Simulation summary

With GGA-PBEsol, we obtain for Ca2MgV2O8 (R-3m) (remark: doubtful: the cell and its end members may not have kept one structure) a mixing energy relative to Ca3V2O8 and Mg3V2O8 in the R-3m structure of 52.28 meV atom⁻¹.